Simulation summary

RPBE//rev-vdW-DF2 run on decomposition of adsorbed Mo(C2H4)F4 to adsorbed MoF4 and adsorbed C2H4 on the Mo(110) surface (remark: the saddle has no imaginary mode on a rigid slab) finished: barrier height from the adsorbed reactant to the transition state = 0.88 eV